Simulation summary

vdW-DF3-opt1 predicts that NaFeS3 [R-3, #148] has a wavenumber of the lowest-lying optical phonon at the Brillouin zone centre (negative if imaginary) of 75.58 cm-1.

r²SCAN gives RhPdZnAl [P4mm] (-1.5% uniaxial strain along [110]) a computed Eg of 0.00 eV.

DD-RSH-CAM predicts that NaLaIn2Br6 [R3, #146] has a computed Eg of 5.20 eV.

r2SCAN+D3(BJ)+SOC gives CdHgZn2Te4 [P-42m, #111] a formation energy from the elements of -0.43 eV/atom.

HSE gives YZrSn4 [F-43m, #216] a computed Eg of 0.00 eV.

HSE predicts that CsRbLi4AsP [Pmm2, #25] has a volume per atom of 25.1 Å³ per atom.

optB88-vdW gives V4In3 [P6/mmm, #191] (remark: not the ground state; doubtful) a volume per atom of 17.6 Å³ per atom.

GGA-PBEsol predicts that Na2HgBr4 [Cmmm, #65] has a volume per atom of 29.3 Å³ per atom.

optB86b-vdW predicts that In7N3Sb4 [R3] has a density of states within about 0.4 eV of the Fermi energy of 0.223 states/eV per atom.

WC gives InPO2S2 [P1, #1] a me* of 0.56 m₀.

HSE03 predicts that In2Ga2N3As [Pmm2] (+3.6% biaxial strain in the (010) plane, other dimensions held) has a density of states within about 0.2 eV of the Fermi energy of 0.091 states/eV per atom, a ΔE vs. the undeformed cell of 34.23 meV/atom and a mean in-plane stress (negative in compression) of 8.870 GPa.

r²SCAN gives Li2InGaS4 [I-4, #82] (at 8 GPa) a cell parameter a of 5.341 Å, a unit cell dimension c of 10.48 Å, a crystal density of 3.629 g/cm3, a mean distance to the closest neighbouring atom of 2.268 Å and an average S-site bond length (4 nearest neighbors) of 2.300 Å.

r2SCAN+D3(BJ) gives CsH2I [Pmmn, #59] (remark: without LO-TO splitting) a maximum zone-center phonon frequency (no LO-TO splitting) of 4347 cm-1.

r²SCAN predicts that Ag2In2TeSe3 [C2, #5] has a volume per atom of 29.5 Å³ per atom.

r²SCAN gives Ru2CoAl3 [P4/mmm] a volume per atom of 12.7 Å³ per atom.

N12-SX gives GaBrCl2 [P1, #1] a computed Eg (direct) of 4.458 eV.